We ran r2SCAN on HSE06 geometries on Ca on Al's site next to Hf on Al's site in wurtzite AlN [P63mc] (charge -1, spin 1/2, about C1 symmetry, nucleus: Al with 4 N at 1.80 to 1.91 Å, 5.44 Å from the atom with the most spin) and found that its quadrupole coupling eQVzz/h of ²⁷Al is -6.00 MHz and its net spin on the atom (in its Voronoi cell) is 0.007 electrons.